Crystal, Symmetry, Case, Functional, Remark, Net spin on the atom (in its Voronoi cell) [electrons]
4H-SiC, P63mc, "Al on Si's site, 4H polytype, charge 0, spin 1/2, on the hexagonal site of Si, about C1 symmetry, nucleus: Si with 4 C at 1.86 to 1.90 Å, 1.86 Å from the atom with the most spin", DD-PBE0 on HSE06 geometries, the cell is far too small for this state; sensitive to the k-mesh, 0.004
sapphire (aluminium oxide), -, "As_Al center, charge -3, spin 1/2, about C1 symmetry, nucleus: As with 2 O at 1.99 to 2.01 Å, part of the defect and with the most spin", PBEsol on HSE06 geometries, this charge is never the stable one, 0.488
monoclinic hafnium dioxide, P2_1/c, "S_O center, charge -1, spin 1/2, on the O site with 3 Hf at a mean 2.08 Å, about C1 symmetry, nucleus: Hf with 7 O at 2.05 to 2.24 Å, 3.49 Å from the atom with the most spin", r²SCAN on HSE06 geometries, -, 0.016
diamond cubic Si, Fd-3m, "Pt on Si's site next to interstitial C, charge +1, spin 1/2, about Cs symmetry, nucleus: Si with 4 Si at 2.32 to 2.36 Å, 3.29 Å from the atom with the most spin, mean of 2 alike", r²SCAN on HSE06 geometries, -, 0.045